MACE-MPA-0 (machine-learned potential) gives IrCo4Ag (P3m1) (remark: without LO-TO splitting) a top optical phonon of 231 cm⁻¹.
DFT (PBEsol) gives CaLaPd2Pb2 (No. 164) (remark: without LO-TO splitting) a top optical phonon of 194 cm⁻¹.